At the rev-vdW-DF2 level, gaseous Zn4(OCH2tBu)4(Et)4 (from the crystal with space group P42/n, 2 formula units per primitive cell) shows a dipole moment of 0.00 D, a lowest harmonic wavenumber of 21 cm-1, a mean Zn-C bond length of 1.968 Å and a mean Zn-O bond length of 2.102 Å.

According to ωB97M-V without VV10//ωB97X-D3(BJ), gaseous C4F10 (name: decafluorobutane) has a dipole moment of 0.04 D and a mean static electronic polarizability of 8.83 Å³.

According to scalar-relativistic r²SCAN, a two-atom system of uncharged Se and Ba in free space (lowest-energy state found, μ > 0 for Ba(δ+) polarity) has a dipole moment (1.3 Å apart) of 1.27 D, a dipole moment (1.4 Å apart) of 1.74 D, a dipole moment (1.5 Å apart) of 2.12 D, a dipole moment (1.6 Å apart) of 1.36 D, a dipole moment (1.8 Å apart) of 2.91 D and a dipole moment (2 Å apart) of 4.91 D.

According to PBE0-D3(BJ), gaseous Ta(SiH3)Cl4 has a dipole moment of 0.41 D, a HOMO energy of -7.73 eV, a theoretical HOMO-LUMO gap of 4.50 eV, a zero-point energy of 77.9 kJ/mol, a standard entropy at 298 K of 448 J/(mol K) and a harmonic wavenumber of the strongest infrared band of 848 cm-1.

At the scalar-relativistic r²SCAN level, a two-atom system of uncharged He and Ba in free space (lowest-energy state found, μ > 0 for Ba(δ+) polarity) shows a dipole moment (2.4 Å apart) of -1.76 D, a dipole moment (2.6 Å apart) of -1.86 D, a dipole moment (2.8 Å apart) of -1.83 D, a dipole moment (3 Å apart) of -1.70 D, a dipole moment (3.25 Å apart) of -1.59 D and a dipole moment (3.5 Å apart) of -1.30 D.

At the scalar-relativistic r²SCAN level, a two-atom system of uncharged Ir and Bi in free space (lowest-energy state found, μ > 0 for Bi(δ+) polarity) shows a dipole moment (1 Å apart) of 2.41 D, a dipole moment (1.1 Å apart) of 1.85 D, a dipole moment (1.2 Å apart) of 1.66 D, a dipole moment (1.3 Å apart) of 1.62 D, a dipole moment (1.4 Å apart) of 1.50 D and a dipole moment (1.5 Å apart) of 0.61 D.

At the PBE0-D3(BJ) level, gaseous NbF5 shows a dipole moment of 0.01 D, a HOMO energy of -12.27 eV, a theoretical HOMO-LUMO gap of 8.92 eV, a zero-point energy of 29.9 kJ/mol, a standard entropy at 298 K of 344 J/(mol K) and a harmonic wavenumber of the strongest infrared band of 741 cm-1.

According to scalar-relativistic r²SCAN, a two-atom system of uncharged B and O in free space (lowest-energy state found, μ > 0 for O(δ+) polarity) has a dipole moment (0.25 Å apart) of -1.53 D, a dipole moment (0.3 Å apart) of -2.12 D, a dipole moment (0.35 Å apart) of -2.59 D, a dipole moment (0.4 Å apart) of -3.03 D, a dipole moment (0.45 Å apart) of -0.20 D and a dipole moment (0.5 Å apart) of 2.92 D.

According to PBE0-D3(BJ), gaseous VPh4 has a dipole moment of 0.00 D, a HOMO energy of -6.46 eV, a theoretical HOMO-LUMO gap of 3.72 eV, a zero-point energy of 946.8 kJ/mol, a standard entropy at 298 K of 671 J/(mol K) and a harmonic wavenumber of the strongest infrared band of 1102 cm-1.

According to PBE0-D3(BJ), gaseous Ta(CF3)F4 has a dipole moment of 1.01 D, a HOMO energy of -9.53 eV, a theoretical HOMO-LUMO gap of 6.84 eV, a zero-point energy of 58.9 kJ/mol, a standard entropy at 298 K of 431 J/(mol K) and a harmonic wavenumber of the strongest infrared band of 677 cm-1.

At the PBE0-D3(BJ) level, gaseous SnMe3(NMe2) shows a dipole moment of 1.00 D, a HOMO energy of -5.69 eV, a theoretical HOMO-LUMO gap of 5.30 eV, a zero-point energy of 496.2 kJ/mol, a standard entropy at 298 K of 472 J/(mol K) and a harmonic wavenumber of the strongest infrared band of 2927 cm-1.

At the ωB97M-V without VV10//ωB97X-D3(BJ) level, gaseous Ga(C5Me5)Me2 (name: dimethyl(pentamethylcyclopentadienyl)gallium) shows a dipole moment of 0.34 D.

At the rev-vdW-DF2 level, gaseous Mo2(O2CCF3)4 (from the crystal with space group P-1, 1 formula unit per primitive cell) shows a dipole moment of 0.00 D, a mean Mo-O bond length of 2.084 Å and a mean bridged Mo-Mo distance of 2.112 Å.

According to PBE0-D3(BJ), gaseous Ir(EtCp)(C2H4)2 has a dipole moment of 1.93 D, a HOMO energy of -5.84 eV, a theoretical HOMO-LUMO gap of 5.65 eV, a zero-point energy of 657.8 kJ/mol, a standard entropy at 298 K of 480 J/(mol K) and a harmonic wavenumber of the strongest infrared band of 3116 cm-1.

At the PBE0-D3(BJ) level, gaseous GaH3(AsH3) shows a dipole moment of 3.24 D, a HOMO energy of -7.99 eV, a theoretical HOMO-LUMO gap of 7.12 eV, a zero-point energy of 115.8 kJ/mol, a standard entropy at 298 K of 322 J/(mol K) and a harmonic wavenumber of the strongest infrared band of 1949 cm-1.

At the scalar-relativistic r²SCAN level, a two-atom system of uncharged Ru and La in free space (lowest-energy state found, μ > 0 for La(δ+) polarity) shows a dipole moment (0.8 Å apart) of 1.99 D, a dipole moment (0.9 Å apart) of -1.37 D, a dipole moment (1 Å apart) of 0.14 D, a dipole moment (1.1 Å apart) of 1.91 D, a dipole moment (1.2 Å apart) of 3.29 D and a dipole moment (1.3 Å apart) of 4.10 D.